Computed values

| Crystal | Functional | Result |
|---|---|---|
| chabazite-type SiO₂ with 3 bridging CF₂ groups | r²SCAN-D4 | bulk modulus of elasticity 37.5 GPa; calculated density 1.80 g/cm^3 |
| ATO-type SiGeO4 with 1 NH bridges | The DFT code (rVV10) | bulk modulus of elasticity 20.0 GPa; static permittivity 4.54; calculated density 2.67 g/cm^3 |
| YY[Co(CN)₆]2 crystal subjected to a strain of −1% | PBE-D3 | bulk modulus of elasticity 29.1 GPa; Eb(H₂) 12.3 kJ/mol; maximum diameter of a sphere that can be included 4.12 Å |